DFT results

monoclinic KBeScF6 (P21/m)
functional: DFT-r2SCAN
conduction-band density-of-states effective mass: 11 m_0
effective DOS N_c (T = 300 K): 9.4e+20 per cm³
energy separation between the two lowest conduction bands: 0.21 eV
hole effective mass m_p*: 9.8 m_0
effective hole mass for density of states calculations: 7.7 m_0
effective density of states in the valence band at 300 K: 5.3e+20 per cm³